DFT results

Task: estimate the r2SCAN meta-GGA result for triclinic Fe1 Sc2 (P-1, no. 2).
Answer: enthalpy of formation 0.03 eV atom⁻¹

Q: What does r2SCAN meta-GGA give for tetragonal Co4 Mn4 N1 (P4/mmm, no. 123) (remark: the magnetic order is undecided)?
A: The magnetic moment is 1.21 μ_B/atom.

Q: What does r2SCAN meta-GGA give for cubic Na1 Sc1 Se2 (Fd-3m, no. 227)?
A: The volume per atom is 22.7 Å3/atom.

Q: What does r2SCAN meta-GGA give for orthorhombic Cl4 Li2 Mg1 (Imma, no. 74)?
A: The calculated minimum direct energy gap is 6.27 eV.